Computed values

| formula | space group | case | method | remark | substitution energy [eV] |
|---|---|---|---|---|---|
| Ru3Sn7 | Im-3m | Sb substituting for Sn (4-fold site), 1 in 28 | PBEsol | - | -0.16 |
| orthorhombic Sr5Pt2Sn | Fmmm | Zn-on-Pt substitution, 1 in 8 | PET-OMat-S (machine-learned potential) | - | 1.43 |
| monoclinic Sc2GaAlN4 | P2/m | Sn-on-Al substitution, 1 in 4 | LDA | doubtful: it includes the strain energy of another functional's geometry | 4.08 |
| A15 triniobium germanide | - | Re-on-Nb substitution, 1 in 24 | optB88-vdW | doubtful: it includes the strain energy of another functional's geometry | 0.01 |
| hexagonal TaCrB4 | P6/mmm | Ti-on-Cr substitution, 1 in 4 | PET-OMat-S (machine-learned potential) | - | -2.15 |
| hexagonal ScGaAl | P-6m2 | Cd-on-Ga substitution, 1 in 12 | r2SCAN | - | 0.68 |
| cubic NiGaSn | F-43m | In-on-Ga substitution, 1 in 8 | r2SCAN+rVV10 | - | 0.29 |
| SrMgTiPt2 | I-4m2 | Cd substituting for Mg, 1 in 5 | PET-MAD-S 1.6 (machine-learned potential) | - | 0.56 |
| ScPdSi | Pnma | Sn substituting for Si, 1 in 8 | r2SCAN | - | 0.70 |
| monoclinic La3Cu2Al3 | P21/m | Pb-on-Al substitution (9-fold site), 1 in 12 | PET-MAD-S 1.6 (machine-learned potential) | - | -0.71 |
| tetragonal CsCaHF2 | P4/mmm | Na-on-Ca substitution, 1 in 6 | BEEF-vdW | doubtful: it includes the strain energy of another functional's geometry | 4.14 |
| hexagonal SrAuAs | P63/mmc | Ge-on-As substitution, 1 in 8 | LDA | doubtful: it includes the strain energy of another functional's geometry | 0.72 |
| rhombohedral CaInB2O6 | R-3 | Zn-on-In substitution, 1 in 4 | r2SCAN+SOC | - | 2.91 |
| orthorhombic MnAl6 | - | Li-on-Al substitution (site 1 of 3), 1 in 24 | PBEsol | - | 0.57 |
| tetragonal Ca2Ni3GaSi4 | P-4m2 | Sc-on-Ca substitution, 1 in 8 | PBEsol | - | -0.64 |
| orthorhombic CaCu2O3 | Pmmn | Sb-on-Cu substitution, 1 in 16 | HSE06 | doubtful: it includes the strain energy of another functional's geometry | -1.23 |
| VAl12 | Im-3 | Hg substituting for Al, 1 in 24 | PET-OMat-S (machine-learned potential) | - | 0.79 |
| orthorhombic Y5Ga2Sn | Fmmm | Cd-on-Sn substitution, 1 in 4 | PET-MAD-S 1.6 (machine-learned potential) | - | 1.69 |
| cubic bismuth orthosilicate | I-43d | Mg-on-Bi substitution, 1 in 8 | r2SCAN+D3(BJ) | - | -0.73 |
| naquite (iron monosilicide) | - | Cd-on-Fe substitution, 1 in 32 | LDA | doubtful: it includes the strain energy of another functional's geometry | 3.81 |
| tetragonal Y2PtCu4Ga3 | P-4m2 | La-on-Y substitution, 1 in 8 | BEEF-vdW | doubtful: it includes the strain energy of another functional's geometry | 0.00 |
| ilmenite-type ZnTiO3 | R-3 | Ge substituting for Ti, 1 in 8 | PET-OMat-S (machine-learned potential) | - | 4.42 |
| orthorhombic AgHg2BS4 | Pmn21 | Cl-on-S substitution (site 3 of 3), 1 in 16 | LDA | doubtful: it includes the strain energy of another functional's geometry | 1.03 |
| high-temperature hexagonal barium aluminum oxide | - | Sc-on-Al substitution, 1 in 12 | r2SCAN+D3(BJ)-ATM | - | -0.01 |